Calculated properties

Formula & System & Functional & Remark & Harmonic frequency [cm-1] \\
\hline
alpha-cristobalite SiO2 (101) surface carrying 4.9 × 10¹⁴ single silanols/cm² & band of the rock of CH2 bonded to C and Ru (mixed with the wag of CH2 bonded to C and Ru; one mode per cell) at the reacting site after the step O-H* + Ru(EtCp)(dmpd) → O-Ru(dmpd)* + EtCpH (dmpd = 2,4-dimethylpentadienyl), cell area 1.6 nm² & PBEsol & such values missed their lab check in r2SCAN+rVV10; the product may have lower forms & 988 \\